formula & space group & functional & computed electronic band gap [eV] \\
\hline
Be$_4$HgTe$_4$Se & R3m & HSE06 hybrid DFT & 1.97 \\
copper palladium oxide CuPd$_2$O$_3$ & Cccm & r2SCAN+U & 0.80 \\
thallium zirconium selenide Tl$_4$Zr$_3$Se$_8$ & R$\bar{3}$m & r2SCAN+rVV10 & 0.00 \\
Cu$_2$AgPSe$_4$ & Pmn2$_1$ & HSE06 hybrid DFT & 1.31 \\